Calculated properties

Q: What does DFT (r2SCAN) give for the (10-10) surface plane of hexagonal Pd6Sb2P [P-62m, no. 189] (18.0 Å film)?
A: The γ_surf is 0.7 J m⁻².